Calculated properties

LDA gives hexagonal CsVBr₃ (space group P6₃/mmc, No. 194) (remark: not the ground state; doubtful: it includes the strain energy of another functional's geometry) an energy of formation of -1.6 eV per atom.